* magnesium scandium manganese sulfide (Mg2Sc2MnS6) in C2/m: r²SCAN (remark: doubtful) mh* (harmonic average over directions) 1.480 m_e